crystal & symmetry & method & T$_{c}$ obtained by solving the anisotropic Eliashberg equations [K] \\
\hline
orthorhombic Ti-Al compound Ti$_{2}$Al$_{3}$ & Fdd2, No. 43 & anisotropic Eliashberg theory in PBEsol & 0.0 \\
YIrC & P213 & anisotropic Eliashberg theory in PBEsol & 1.5 \\
Ta2Be & I4/mcm & anisotropic Eliashberg theory in PBEsol & 2.5 \\
orthorhombic Ac-Pd-Pt compound Ac$_{2}$PdPt & Amm2, No. 38 & anisotropic Eliashberg theory in PBEsol & 0.0 \\
cubic Nb-Ru-Be compound NbRu$_{2}$Be & Fm$\bar{3}$m, No. 225 & anisotropic Eliashberg theory in PBEsol & 0.4 \\
cubic barium iridium phosphide (BaIrP) & P2$_{1}$3, No. 198 & anisotropic Eliashberg theory in PBEsol & 0.0 \\
cubic barium silver hydride (BaAgH$_{3}$) & Pm$\bar{3}$m, No. 221 & anisotropic Eliashberg theory in PBEsol & 5.1 \\
rhombohedral Hf$_{2}$CN & R$\bar{3}$m, No. 166 & anisotropic Eliashberg theory in PBEsol & 0.9 \\
OsB & P-6m2 & anisotropic Eliashberg theory in PBEsol & 0.1 \\
tetragonal thorium beryllium silicide (ThBe$_{2}$Si$_{2}$) & I4/mmm, No. 139 & anisotropic Eliashberg theory in PBEsol & 2.8 \\
cubic Ru-Be-Al compound Ru$_{2}$BeAl & Fm$\bar{3}$m, No. 225 & anisotropic Eliashberg theory in PBEsol & 8.4 \\
orthorhombic La$_{3}$Sb$_{2}$Te & Immm, No. 71 & anisotropic Eliashberg theory in PBEsol & 0.0 \\
trigonal Zn-Al compound ZnAl$_{2}$ & P$\bar{3}$m1, No. 164 & anisotropic Eliashberg theory in PBEsol & 1.1 \\
tetragonal rubidium calcium silver telluride (RbCaAg$_{2}$Te$_{4}$) & I4mm, No. 107 & anisotropic Eliashberg theory in PBEsol & 3.2 \\
cubic In-Pb compound InPb$_{3}$ & Pm$\bar{3}$m, No. 221 & anisotropic Eliashberg theory in PBEsol & 4.9 \\
cubic Li-Cu-Al compound Li$_{2}$CuAl & F$\bar{4}$3m, No. 216 & anisotropic Eliashberg theory in PBEsol & 0.1 \\